First-principles data

Q: What does HSE06 on r²SCAN geometries give for an O atom (bonded to 2 Ga and 1 Zn; 2.52 Å from the defect) at interstitial H (charge -1; as a hydroxyl; nearest metals Ga at 2.3 Å, Zn at 2.3 Å, In at 2.6 Å, Ga at 2.8 Å and Ga at 3.0 Å) in In-Ga-Zn oxide (amorphous, 1:2:1 metal atomic ratio) (remark: such values missed their lab check; a learned potential made the glass; it may ionize in a larger cell; metals trap two of the electrons, and in HSE06 such forms are almost never as stable as charge +1)?
A: The C_Q (e²qQ/h) of ¹⁷O is 5.94 MHz.

Q: What does DFT (r2SCAN) give for an In atom (neighbours O at 2.08, 2.12, 2.21 and 2.23 Å; nearest metal Zn at 2.84 Å; 1.8 Å from the defect) with the most spin in its sphere at an O vacancy (charge +1; the missing O was bonded to 3 In and 1 Zn; nearest metals In at 1.8 Å, Zn at 1.9 Å, In at 2.5 Å, In at 2.6 Å and Ga at 3.5 Å) in InGaZnO$_4$ in the amorphous state (remark: not checked against measurements; a learned potential made the glass; this method's Ga and In couplings were 30 to 70% too small in two measured radicals; the isotropic part lacks core polarization; this form is never the stable one in HSE06)?
A: The isotropic hyperfine parameter a for In-115 is 2962 MHz, the ¹¹⁵In hyperfine coupling tensor principal component (smallest in magnitude) is 2864 MHz, the ¹¹⁵In A-tensor principal value (middle by absolute value) is 2867 MHz and the principal hyperfine parameter A$_{ii}$ of ¹¹⁵In (largest in magnitude) is 3155 MHz.

Q: What does rev-vdW-DF2 give for SiH$_3$F on Si-terminated TaSi$_2$(10-12) (remark: this method missed its lab check; some starts fell apart, so it may be short-lived)?
A: The energy of adsorption (negative = exothermic) is -0.98 eV and the formation energy (gas-phase references: HF, SiH$_4$, H$_2$) is -2.08 eV.

Task: estimate the DD-r²SCAN result for Au$_{i}$ in monoclinic hafnia (total magnetic moment 0 μB for q = +3 and 1 μB for q = +2) (remark: one charge is never the lowest (negative U); such barriers missed their lab check, and real ones can be far lower).
Answer: Marcus electron-capture barrier, q = +3 1.26 eV

Q: What does optB88-vdW//rev-vdW-DF2 give for the CH$_2$CHCHCH$_2$* + O* → CH$_2$CHCCH$_2$* + OH* step on the (111) surface of Rh (remark: not checked against measurements)?
A: The reaction energy E$_{rxn}$, non-interacting separate adsorbates is 0.31 eV.

Task: estimate the r²SCAN on HSE06 geometries result for the Mg$_{Si}$–N$_{O}$ complex in quartz (silicon dioxide) (P3$_2$21, trigonal) (charge -1, spin 1, about C1 symmetry, nucleus: O with 2 Si at 1.60 to 1.61 Å, 2.7 Å from the atom with the most spin) (remark: in a test radical the isotropic part was over 25% off the all-electron value).
Answer: isotropic part of the ¹⁷O hyperfine tensor -6.35 MHz and ¹⁷O anisotropic HFCC A$_{aniso}$ (A∥ = A$_{iso}$ + 2A_aniso) -2.06 MHz

Q: What does r²SCAN+rVV10 give for bis(2,4-dimethylpentadienyl)ruthenium adsorbed on a full inhibitor layer of bis(dimethylamino)dimethylsilane (bound by SiMe2(NMe2)2 → SiC6H17N2* + ½ H2; 1.9 per nm²), less one molecule per cell, on bare (0001) face of ruthenium (1.57 nm² supercell) (remark: not checked against measurements)?
A: The energy change on adsorption of the intact molecule (negative if bound) is -0.83 eV.

Task: estimate the ωB97M(2)//PBE0-D3(BJ) result for the gas-phase reaction Ir(acac)3 → Ir(acac)2(CH3) + CH3C(O)CHCO (acac: acetylacetonate) (remark: the same calculation in ωB97M-V missed its lab check on main-group barriers; a bond opens before this saddle, over an unknown barrier).
Answer: single-step activation enthalpy at 298 K 370.0 kJ/mol

Task: estimate the CCSD(T)//PBE0-D3(BJ) result for the gas-phase reaction Al(C2H5)Cl2 → AlHCl2 + C2H4 (remark: the same calculation in ωB97M-V missed its lab check on main-group barriers).
Answer: single-step activation enthalpy at 298 K 157.5 kJ/mol

Task: estimate the vdW-DF2 result for tBuNH2 adsorbed on bare NiAl(110) (molecularly adsorbed at 1.08 per nm²) (remark: the same calculation in r2SCAN+rVV10 missed its lab check).
Answer: adsorption energy, defined as E(adsorbate/surface) − E(surface) − E(free adsorbate) -0.82 eV

Task: estimate the DFT (r2SCAN) result for wurtzite Al0.75Sc0.25N with As on 4.17% of the anion sites (stress-free, one quasi-random Al36Sc12N46As2 cell) (remark: not checked against measurements).
Answer: lattice parameter a 3.260 angstrom and unit-cell edge c 5.054 angstrom

Task: estimate the r²SCAN molecular dynamics result for the recoil ejection of Br from the surface of Br-passivated 2×1 Si(100) surface with each dimer atom capped by a single Br (T = 0 K, cell area A = 1.18 nm², E$_{recoil}$ = 4.879 eV, outward and ⊥ surface, outermost Br bound to 1 surface Si, single trajectory).
Answer: backward pull on the Br atom 16.14 fs into the trajectory 2.34 eV/Å, backward pull on the Br atom 34.81 fs into the trajectory 2.22 eV/Å, backward pull on the Br atom 53.45 fs into the trajectory 1.98 eV/Å, backward pull on the Br atom 81.28 fs into the trajectory 1.41 eV/Å and backward pull on the Br atom 121.02 fs into the trajectory 0.35 eV/Å

Q: What does r²SCAN ΔSCF on HSE06 geometries give for a Zn atom (bonded to 3 O at 1.97 to 2.09 Å and 1 C at 2.04 Å; bonded to the added C; 3.8 Å into the amorphous InGaZn4O7 from the interface) at C on O's site with added H (charge 0; spin moment 1 μB; 1.4 Å into the amorphous InGaZn4O7 from the interface) in a stack of amorphous Al2O3 on amorphous InGaZn4O7 (remark: atoms' shifts narrowly missed their lab check; one small model of the interface; the mean of any spin-split line; includes a wider rearrangement of the stack; a lower structure may be missing)?
A: The Zn 2p BE shift (reference: mean peak position inside the amorphous InGaZn$_4$O$_7$, defect absent) is -0.14 eV.

Q: What does DFT (r2SCAN) give for an O atom (of a hydroxyl; neighbours Zn at 2.11 Å (which has 4 O), In at 2.28 Å (5 O), In at 2.48 Å (5 O); H at 0.982 Å; 0.98 Å from the defect) at interstitial H (charge +1; as a hydroxyl; nearest metals In at 2.5 Å, Zn at 2.7 Å, In at 2.8 Å, Ga at 2.9 Å and In at 3.1 Å) in amorphous In-Ga-Zn oxide (In:Ga:Zn = 2:1:2) (remark: not checked against measurements; a learned potential made the glass; without the cell's charged background, about 0.2 eV higher per unit of positive charge; with the core hole its sign may differ)?
A: The O 1s binding energy shift without final-state effects, relative to the O average in the defect-free film is 0.78 eV and the O 1s binding energy shift in the initial-state approximation, relative to the same atom without the defect is 0.93 eV.

Q: What does r²SCAN on HSE06 geometries give for Si on N's site next to a vacancy of N in beta-Si3N4 (P63/m) (charge +1, spin 1/2, on the N site with 3 Si at a mean 1.73 Å and the N site with 3 Si at a mean 1.74 Å, about C1 symmetry, nucleus: N with 3 Si at 1.71 to 1.73 Å, 1.73 Å from the atom with the most spin)?
A: The ¹⁴N nuclear quadrupole coupling constant is -2.06 MHz and the ∫(ρ↑ − ρ↓) dV over the atom's Voronoi cell is 0.051 electrons.

Task: estimate the scalar-relativistic Hartree-Fock result for an isolated pair of neutral Sn and I atoms (lowest electronic state found, relative to the separate atoms) (remark: not checked against measurements).
Answer: interaction potential at an internuclear distance of 0.35 Å 9642.2 eV, interaction potential at an internuclear distance of 0.4 Å 6756.5 eV, interaction potential at an internuclear distance of 0.45 Å 4908.3 eV, interaction potential at an internuclear distance of 0.5 Å 3642.4 eV, interaction potential at an internuclear distance of 0.6 Å 2066.7 eV and interaction potential at an internuclear distance of 0.7 Å 1221.0 eV